[r²SCAN+D3(BJ)-ATM] tetragonal BaIn2Te4 (space group #97), (100) facet, 12.7 Å film: ionisation energy = 5.69 eV